## monoclinic PdPt$_{3}$Se$_{4}$ [C2/m]
GGA-PBEsol results
lowest optical phonon at the zone centre (negative if imaginary): 16.50 cm⁻¹

## monoclinic KSnFI$_{2}$ [P2$_{1}$/m], (001) in-plane biaxial strain of +1.5%
rVV10 results
lowest optical phonon at the zone centre (negative if imaginary): 32.56 cm⁻¹

## ZnBiTe [Pmn21], on the lattice of NiBiTe
GGA-PBEsol results
lowest optical phonon at the zone centre (negative if imaginary): 19.82 cm⁻¹

## orthorhombic Y$_{2}$Ni$_{2}$Sn [Immm]
GGA-PBEsol results
lowest optical phonon at the zone centre (negative if imaginary): 105.2 cm⁻¹
electron-phonon coupling constant λ: 0.399
electrons' mean free path at 300 K: 4.539 nm

## tetragonal CoNi$_{2}$Ga$_{3}$ [P4/mmm], pressure: 4 GPa
GGA-PBEsol results
lowest optical phonon at the zone centre (negative if imaginary): 114.0 cm⁻¹

## orthorhombic Hf$_{3}$CN$_{2}$ [Immm], fixed Hf$_{3}$BN$_{2}$ cell
PET-OMAD-S (machine-learned potential) results
lowest optical phonon at the zone centre (negative if imaginary): 125.5 cm⁻¹

## Fe2Pd2Al [R-3m]
r²SCAN results
lowest optical phonon at the zone centre (negative if imaginary): 144.4 cm⁻¹

## Ca3AlAsO3 [P63/mmc]
GGA-PBEsol results
lowest optical phonon at the zone centre (negative if imaginary): -199.2 cm⁻¹

## orthorhombic Mo$_{2}$CoB$_{2}$ [Immm], (001) in-plane biaxial strain of +0.5%
GGA-PBEsol results
lowest optical phonon at the zone centre (negative if imaginary): 220.4 cm⁻¹

## CaMgZn2Al [I-4m2], +1.5% biaxial strain in the (001) plane, other dimensions held
HSE06 results
lowest optical phonon at the zone centre (negative if imaginary): 99.01 cm⁻¹

## tetragonal TiW [P4/nmm]
PET-OMat-S (machine-learned potential) results
lowest optical phonon at the zone centre (negative if imaginary): 131.0 cm⁻¹

## rhombohedral Sn$_{2}$Ge$_{3}$SeTe$_{4}$ [R3m], (11$\bar{2}$0) in-plane biaxial strain of -1.6%
r2SCAN+rVV10 results
lowest optical phonon at the zone centre (negative if imaginary): 33.64 cm⁻¹

## La2ScSi2 [Immm]
PET-OMAD-S (machine-learned potential) results
lowest optical phonon at the zone centre (negative if imaginary): 86.81 cm⁻¹

## trigonal Ga$_{3}$Al$_{3}$Sb$_{5}$As [P3m1]
r²SCAN results
lowest optical phonon at the zone centre (negative if imaginary): 31.15 cm⁻¹
mean lattice thermal conductivity at 300 K: 24.37 W/(m K)
lattice thermal conductivity across the c axis at 300 K: 28.39 W/(m K)
mean lattice thermal conductivity at 300 K with a single isotope of each element: 24.81 W/(m K)

## hexagonal perovskite Ba$_{5}$Nb$_{4}$O$_{15}$
r²SCAN results
lowest optical phonon at the zone centre (negative if imaginary): 65.91 cm⁻¹

## monoclinic Li$_{2}$BiSbSe$_{4}$ [P2/m]
r²SCAN results
lowest optical phonon at the zone centre (negative if imaginary): -45.98 cm⁻¹

## rhombohedral Ga$_{2}$Al$_{3}$N$_{3}$P$_{2}$ [R3m]
HSE06 results
lowest optical phonon at the zone centre (negative if imaginary): 69.96 cm⁻¹

## trigonal HfSnS$_{4}$ [P3m1], under uniaxial strain of +3% in the [1$\bar{1}$00] direction
rVV10 results
lowest optical phonon at the zone centre (negative if imaginary): 21.17 cm⁻¹

## tetragonal Pt$_{8}$NiPd [P4/m], (001) in-plane biaxial strain of +1.6%
EAM (force field) results
lowest optical phonon at the zone centre (negative if imaginary): 73.09 cm⁻¹

## orthorhombic ordered Hf$_{0.2}$Zr$_{0.8}$ [Immm], under biaxial strain of +2% in the (010) plane, other dimensions fixed
HSE06 results
lowest optical phonon at the zone centre (negative if imaginary): 52.72 cm⁻¹

## triclinic LiSn$_{2}$Br$_{5}$ [P1]
GGA-PBEsol results
lowest optical phonon at the zone centre (negative if imaginary): 32.73 cm⁻¹
mean electronic relative permittivity: 5.383
long-wavelength refractive index (mean over directions): 2.320

## tetragonal Hf$_{5}$Ni [P4/mmm], fixed Hf$_{5}$Pd cell
HSE06 results
lowest optical phonon at the zone centre (negative if imaginary): 48.39 cm⁻¹

## tetragonal ordered W$_{0.4}$Mo$_{0.6}$ [I4/mmm]
SevenNet-0 (machine-learned potential) results
lowest optical phonon at the zone centre (negative if imaginary): 62.97 cm⁻¹

## rhombohedral CaY$_{2}$P [R$\bar{3}$m]
GGA-PBEsol results
lowest optical phonon at the zone centre (negative if imaginary): 55.22 cm⁻¹
resistivity from phonons at 300 K (in the basal plane): 49.35 μΩ cm
resistivity from phonons at 300 K (along c): 93.58 μΩ cm
electron-phonon coupling constant λ: 0.272
electrons' mean free path at 300 K: 4.421 nm